Simulation summary

crystal  system  theory  shortest Sn-Co distance [Å]  shortest Sn-Si distance [Å]  expansion normal to the boundary, relative to the clean one [Å]
fluorite CoSi₂ Σ11 (113)[11̄0] symmetric tilt boundary with Sn replacing Si  solute concentration per unit boundary area: 1.07 nm⁻²  r2SCAN  2.52  2.70  0.08